Simulation summary

hybrid DFT (HSE06) run on diamond cubic Si (space group Fd-3m), Ge on Si's site next to interstitial C, net spin 0 μB at charge 0 and 1 μB at charge -1 finished: transition level above valence band (0/-1) = 1.03 eV, transition level below conduction band (0/-1) = 0.11 eV
DD-PBE0 on HSE06 geometries run on w-AlN, Zr–Ti defect pair (ZrAl–TiAl), charge -1, spin 1/2, about Cs symmetry, nucleus: Al with 4 N at 1.85 to 1.91 Å, 4.08 Å from the atom with the most spin, mean of 2 alike (remark: the ground state is unsure; the isotropic part lacks core polarization) finished: isotropic ²⁷Al hyperfine coupling a = -9.59 MHz, axial ²⁷Al hyperfine coupling b (A∥ = a + 2b) = 1.44 MHz
DFT (r2SCAN) run on sinoite (Si2N2O), K at an interstitial site (K_{i}), in the energetically most favorable arrangement on its migration route (remark: not checked against measurements) finished: relaxation volume (charge +1, Fermi level at the valence band top) = 10.3 Å³, relaxation volume (charge +1, Fermi level at the conduction band bottom) = 20.9 Å³
DFT (r2SCAN) run on rutile GeO2 (space group P4_2/mnm), Hg substitutional on Ge (HgGe), spin magnetic moments of 1 and 0 μB in charge states -1 and -2, respectively (remark: from an extrapolated curve; such barriers missed their lab check, and real ones can be far lower) finished: classical capture barrier from the configuration-coordinate curves (hole capture at charge -2) = 0.32 eV